formula & symmetry & case & theory & remark & isotropic ⁹⁹Tc hyperfine coupling a [MHz] & ⁹⁹Tc dipolar hyperfine constant b (A∥ = a + 2b) [MHz] \\
\hline
alpha-quartz SiO₂ & P3₂21, trigonal & Tc_Si center, charge -1, spin 2, about C2 symmetry, nucleus: Tc with 4 O at 1.93 to 1.97 Å, part of the defect and with the most spin & HSE06 & transition-metal guests' couplings missed their lab check; the orbital term is left out, and may be large & -102 & 11.9 \\